Na2 Pt1 Te1 [Cmcm] | rev-vdW-DF2 | calculated band gap Eg 0.00 eV
dolomite-type BaTi(BO₃)₂ [R3̄] | DFT-r2SCAN | ΔEf -3.05 eV atom⁻¹
half-Heusler ScPdSb | DFT-HSE06 | calculated minimum direct energy gap 1.42 eV
PdPtBr4 [C2/c] | HSE06+D3 | calculated minimum direct energy gap 1.73 eV | calculated band gap including spin-orbit coupling 1.58 eV | ρ_calc 6.94 g/cm3 | formation energy ΔEcp relative to the most competing phases -10 meV atom⁻¹